| Formula | Symmetry | Functional | Bulk modulus K [GPa] |
|---|---|---|---|
| Hf4InGaN2 | P-6m2 | PET-MAD-S 1.6 (machine-learned potential) | 137 |